DFT results

According to r2SCAN, Zr2LiN3 (Immm, No. 71) has an n-type DOS effective mass of 0.47 m_e, an effective DOS Nc (T = 300 K) of 8.1e+18 cm^-3, a gap to the next-higher conduction band of 1.70 eV, a hole effective mass mh* of 0.46 m_e, an effective hole mass for density of states calculations of 1.1 m_e and an effective density of states at the valence band edge at 300 K of 3.1e+19 cm^-3.